Crystal & Space group & Case & Functional & Remark & Cell volume per atom [Å^3/atom] \\
\hline
HfNiSi4 & No. 12 & - & LDA & - & 15 \\
OsGaCl6 & No. 166 & - & GGA-PBEsol & not the ground state; doubtful: two programs disagree under PBEsol & 34 \\
Cs2MgCdAsP & No. 24 & - & PET-MAD-S 1.6 (machine-learned potential) & - & 30 \\
Ir3Zn & No. 47 & - & SevenNet-0 (machine-learned potential) & - & 14 \\
ZrAgZn4 & No. 216 & - & r²SCAN & - & 16 \\
V3Ru & No. 71 & - & HSE & - & 13 \\
BaGeS2 & No. 6 & - & PET-MAD-S 1.6 (machine-learned potential) & - & 27 \\
La3AuCu2 & No. 123 & - & PET-OMAD-S (machine-learned potential) & - & 24 \\
Ga4PAsSb2 & R3m & - & SevenNet-l3i5 (machine-learned potential) & - & 26 \\
ZnCd2S3 & No. 164 & - & MACE-MPA-0+D3(BJ) (machine-learned potential) & - & 19 \\
CsK2SbO4 & No. 121 & pressure: 5 GPa & PET-OMAD-S (machine-learned potential) & - & 19 \\
CaGe & No. 63 & - & PET-OMAD-S (machine-learned potential) & - & 24 \\
CH2N4 & P1 & at 2 GPa & r2SCAN+D3(BJ) & - & 9 \\
SnGe & Pmna & +2% uniaxial strain along [010] & HSEsol & - & 28 \\
Sc2ZnAl & No. 123 & - & HSEsol & - & 18 \\
Pt4Au & No. 12 & - & vdW-DF3-opt1 & - & 16 \\